DFT results

Formula & System & Theory & Remark & Quadrupole coupling C_Q of ¹⁷O [MHz] \\
\hline
amorphous InGaZnO$_4$ & O atom (bonded to 2 Ga and 2 Zn; 3.13 Å from the defect) at interstitial H (charge +1; as a hydroxyl; nearest metals In at 2.5 Å, Ga at 2.5 Å, Zn at 2.5 Å, In at 2.5 Å and In at 3.0 Å) & HSE06 on r2SCAN geometries & such values missed their lab check; a learned potential made the glass & 2.26 \\